DFT results

Q: What does PBEsol ΔSCF on r2SCAN+rVV10 geometries give for a surface Al atom (bonded to 9 Al, and to Si of the adsorbate; 0.3 Å above the adsorbate-free surface's top heavy atom) beside intact adsorbed SiH2I2 on pristine Al(111) (surface coverage 0.91 nm⁻²) (remark: its lab check passed, but had no case like this)?
A: The Al 2p3/2 binding energy (referenced to the Fermi level, calibrated to one measured line) is 72.65 eV and the XPS chemical shift of Al 2p3/2 from the substrate component is 0.01 eV.

Task: estimate the PBEsol ΔSCF on r2SCAN+rVV10 geometries result for a surface Al atom (bonded to 3 O, and to C of the adsorbate; 0.4 Å above the adsorbate-free surface's top heavy atom) beside intact adsorbed CH2 on clean α-Al$_{2}$O$_{3}$(0001) surface (surface coverage 0.73 nm⁻²) (remark: its calibration, in a metal, may not carry over).
Answer: Al 2p3/2 binding energy (referenced to the vacuum level of the adsorbate-free surface, calibrated to one measured line) 78.26 eV